wurtzite-phase ZnO (10-10), bare prior to replacing O with 2 Cl (1.5 per square nanometre), recoil ejection of ZnCl from the surface, kick along the outward normal to the group ZnCl as a whole with ligands that it shared with its neighbours, which has 2 Zn-O, 1 Zn-Cl and 2 Cl-Zn bonds to the surface and whose Zn lies 2.85 Å below the highest atom, 1.34 nm² cell at 0 K by r²SCAN molecular dynamics (remark: not checked against measurements) → outward kinetic energy left to the ZnCl2 once it has escaped (estimated after a recoil of 6.541 eV) 0.20 eV, outward kinetic energy left to the ZnCl2 once it has escaped (estimated after a recoil of 6.932 eV) 0.57 eV, outward kinetic energy left to the ZnCl2 once it has escaped (estimated after a recoil of 10.21 eV) 3.46 eV